DFT results

When cubic LiAuSb (lithium gold antimonide) [F-43m] (-1.5% strain applied along the [110] axis) is calculated with GGA-PBE, the calculated energy band gap is 0.0 eV.